{"compound": "La5PtAg4", "space_group": "P4/mmm", "method": "r²SCAN", "4d-projected electron count per Ag site in the occupied bands": 9.7, "occupied Ag 4d band centre relative to EF [eV]": -5.08}